DFT results

Within r2SCAN ΔSCF, an In atom (with a share of the trapped electrons; neighbours O at 2.16, 2.18 and 2.32 Å; H at 2.12 Å; nearest metal Zn at 2.63 Å; 1.94 Å from the defect) at an O vacancy holding one H (charge -1; as H on metal; the missing O was bonded to 2 In and 1 Zn; nearest metals In at 1.9 Å, Zn at 2.2 Å, In at 2.2 Å, Ga at 3.3 Å and Ga at 3.6 Å) in amorphous InGaZnO₄ (remark: not checked against measurements; a learned potential made the glass; it may ionize in a larger cell; metals trap two of the electrons, and in HSE06 such forms are almost never as stable as charge +1; includes a lasting rearrangement of the glass; without the cell's charged background, about 0.2 eV higher per unit of positive charge) is found to have an In 3d XPS binding energy shift vs. the mean over In atoms in the defect-free film of -0.45 eV.